Calculated properties

PBE gives In2AlGaO6 in Cm a mixing enthalpy with respect to Cm InGaO$_{3}$ and Cm InAlO$_{3}$ of -4.739 meV per atom.